Computed values

crystal, space group, theory, remark, result
BPd2, "Pnnm, No. 58", r2SCAN, -, vibrational free energy (50 K) 48 meV/atom; vibrational free energy (100 K) 45 meV/atom; vibrational free energy (200 K) 29 meV/atom; vibrational free energy (298 K) 4 meV/atom; vibrational free energy (600 K) -111 meV/atom; vibrational free energy (1000 K) -322 meV/atom
C6H4Cl2N2Ni, "Pnma, No. 62", r2SCAN+rVV10, has imaginary modes, highest phonon frequency 3219 cm-1